Task: estimate the r2SCAN+rVV10 with HSE06 band edges result for BiO2(11-1) on a CaO2(001) substrate.
Answer: valence offset (film less substrate) -1.11 eV and conduction offset (film less substrate) -3.91 eV

Task: estimate the r2SCAN+rVV10 with HSE06 band edges result for SnO2(100) on a SnSe2(0001) substrate.
Answer: valence offset (film less substrate) -2.05 eV and conduction offset (film less substrate) -0.470 eV

Q: What does r2SCAN+rVV10 with HSE06 band edges give for P-4m2 InGaAs2(100) [zincblende (110)] on F-43m CdS(110)?
A: The valence offset (film less substrate) is 1.44 eV and the conduction offset (film less substrate) is -0.108 eV.

Q: What does r2SCAN+rVV10 with HSE06 band edges give for CeO2(110) on a CuGaS2(110) substrate?
A: The valence offset (film less substrate) is -2.20 eV and the conduction offset (film less substrate) is -0.911 eV.

Q: What does r2SCAN+rVV10 with HSE06 band edges give for In6S7(001) on an InSbS3(001) substrate?
A: The valence offset (film less substrate) is 1.77 eV and the conduction offset (film less substrate) is 0.324 eV.

Q: What does r2SCAN+rVV10 with HSE06 band edges give for cubic ZrO2(111) on a hexagonal BN(0001) substrate?
A: The valence offset (film less substrate) is -1.47 eV and the conduction offset (film less substrate) is -1.99 eV.

Task: estimate the r2SCAN+rVV10 with HSE06 band edges result for ErAuSn(110) on a Ga2AsP(100) [zincblende (110)] substrate (remark: 4f levels left out).
Answer: valence offset (film less substrate) 0.515 eV and conduction offset (film less substrate) -1.22 eV

Q: What does r2SCAN+rVV10 with HSE06 band edges give for Pmc21 ScAlN2(100) [wurtzite (11-20)] on P63/mmc WSe2(0001)?
A: The valence offset (film less substrate) is 0.657 eV and the conduction offset (film less substrate) is 3.45 eV.

Q: What does r2SCAN+rVV10 with HSE06 band edges give for YVO4(110) on an Y6WO12(01-12) substrate?
A: The valence offset (film less substrate) is -0.899 eV and the conduction offset (film less substrate) is -0.862 eV.

Q: What does r2SCAN+rVV10 with HSE06 band edges give for MgS(100) on a MgSc2S4(100) substrate, coincidence cell 2?
A: The valence offset (film less substrate) is 0.724 eV and the conduction offset (film less substrate) is 1.95 eV.

Task: estimate the r2SCAN+rVV10 with HSE06 band edges result for SrO(100) on a PbTe(100) substrate.
Answer: valence offset (film less substrate) -1.17 eV and conduction offset (film less substrate) 3.22 eV

Q: What does r2SCAN+rVV10 with HSE06 band edges give for SrBi2O4(100) on a MgO(100) substrate, coincidence cell 2?
A: The valence offset (film less substrate) is 0.640 eV and the conduction offset (film less substrate) is -2.52 eV.

Task: estimate the r2SCAN+rVV10 with HSE06 band edges result for Pmn21 AgCd2GaS4(010) on Pmn21 Cu2CdSiSe4(010).
Answer: valence offset (film less substrate) -0.555 eV and conduction offset (film less substrate) 0.0966 eV

Task: estimate the r2SCAN+rVV10 with HSE06 band edges result for NaMgAs(001) on an AlInP2(100) [zincblende (110)] substrate.
Answer: valence offset (film less substrate) 1.17 eV and conduction offset (film less substrate) 0.736 eV

Q: What does r2SCAN+rVV10 with HSE06 band edges give for MgCN2(01-12) on a CaMoO4(001) substrate, coincidence cell 2?
A: The valence offset (film less substrate) is 2.36 eV and the conduction offset (film less substrate) is 2.57 eV.

Task: estimate the r2SCAN+rVV10 with HSE06 band edges result for c-BN(110) on a CaO2H2(0001) substrate.
Answer: valence offset (film less substrate) -1.46 eV and conduction offset (film less substrate) -1.82 eV

Task: estimate the r2SCAN+rVV10 with HSE06 band edges result for HgCdTe2(100) [zincblende (110)] on a PbZrO3(100) substrate.
Answer: valence offset (film less substrate) 0.779 eV and conduction offset (film less substrate) -2.32 eV

Q: What does r2SCAN+rVV10 with HSE06 band edges give for CrN(100) on a MgAl2O4(100) substrate?
A: The valence offset (film less substrate) is 3.14 eV and the conduction offset (film less substrate) is -2.51 eV.

Task: estimate the r2SCAN+rVV10 with HSE06 band edges result for MgTiO3(10-14) on a CuBSe2(110) substrate.
Answer: valence offset (film less substrate) -3.36 eV and conduction offset (film less substrate) -0.440 eV

Task: estimate the r2SCAN+rVV10 with HSE06 band edges result for Cu2ZnGeSe4(101) on a CuInS2(101) substrate.
Answer: valence offset (film less substrate) 0.535 eV and conduction offset (film less substrate) 0.142 eV

Task: estimate the r2SCAN+rVV10 with HSE06 band edges result for K3As(10-10) on a CuGaSe2(103) substrate.
Answer: valence offset (film less substrate) 0.524 eV and conduction offset (film less substrate) -0.111 eV

Task: estimate the r2SCAN+rVV10 with HSE06 band edges result for MgBe2N2(0001) on a hexagonal CuI(0001)B substrate, coincidence cell 2.
Answer: valence offset (film less substrate) -0.184 eV and conduction offset (film less substrate) 2.65 eV

Q: What does r2SCAN+rVV10 with HSE06 band edges give for CaF2(111) on a La2SiO5(010) substrate?
A: The valence offset (film less substrate) is -2.98 eV and the conduction offset (film less substrate) is 0.273 eV.

Task: estimate the r2SCAN+rVV10 with HSE06 band edges result for Sr2NBr(10-14) on a ZnSe(110) substrate.
Answer: valence offset (film less substrate) -0.697 eV and conduction offset (film less substrate) -0.160 eV

Q: What does r2SCAN+rVV10 with HSE06 band edges give for BAs(111)A on a K3P(0001) substrate, coincidence cell 4?
A: The valence offset (film less substrate) is -0.115 eV and the conduction offset (film less substrate) is 0.766 eV.

Q: What does r2SCAN+rVV10 with HSE06 band edges give for R-3m Ba3V2O8(01-12) on F-43m GaAs(110)?
A: The valence offset (film less substrate) is -3.70 eV and the conduction offset (film less substrate) is 0.341 eV.

Q: What does r2SCAN+rVV10 with HSE06 band edges give for LiTa3O8(010) on a Sc2O3(100) substrate?
A: The valence offset (film less substrate) is -0.508 eV and the conduction offset (film less substrate) is -1.29 eV.

Q: What does r2SCAN+rVV10 with HSE06 band edges give for Fd-3m Ge(110) on Pca21 HfO2(110)?
A: The valence offset (film less substrate) is 4.24 eV and the conduction offset (film less substrate) is -1.13 eV.
As measured, the interface of Ge with HfO2 has a valence band offset of 3 eV (Ge's edge is the higher, film, oxide grown by MOCVD, internal photoemission) and a conduction band offset of 2.2 eV (HfO2's edge is the higher, film, MBE oxide on nitridated Ge, internal photoemission).

Task: estimate the r2SCAN+rVV10 with HSE06 band edges result for tetragonal HfO2(100) on a Cr2O3(01-12) substrate, coincidence cell 2.
Answer: valence offset (film less substrate) -0.636 eV and conduction offset (film less substrate) 1.12 eV

Task: estimate the r2SCAN+rVV10 with HSE06 band edges result for SrTe(100) on a NaI(100) substrate, coincidence cell 2.
Answer: valence offset (film less substrate) 1.79 eV and conduction offset (film less substrate) -0.478 eV

Q: What does r2SCAN+rVV10 with HSE06 band edges give for Fm-3m Rb2Se(110) on P63mc ZnO(11-20)?
A: The valence offset (film less substrate) is 1.78 eV and the conduction offset (film less substrate) is 1.89 eV.

Q: What does r2SCAN+rVV10 with HSE06 band edges give for HfSe2(0001) on a RbLaO2(0001) substrate?
A: The valence offset (film less substrate) is -0.00992 eV and the conduction offset (film less substrate) is -3.76 eV.